Computed values

With r2SCAN, we obtain for Ta substituting for Ni at the Σ9 (221)[1-10] symmetric tilt grain boundary in CsCl-type NiAl (most open Ni substitutional site, solute coverage 1/0.74 nm⁻²) (remark: not checked against measurements) a solute segregation energy, referenced to a substitutional site in bulk NiAl (negative values favour segregation) of -0.65 eV.